DFT results

Compound  Symmetry  Case  Method  Density of states within about 0.4 eV of the Fermi level [states/eV per atom]
Sc₆Ge₂PTe₃  C2/m, monoclinic  neutral scandium vacancy (V_Sc) (site 1 of 2), 36-atom cell  DFT (r2SCAN)  0.226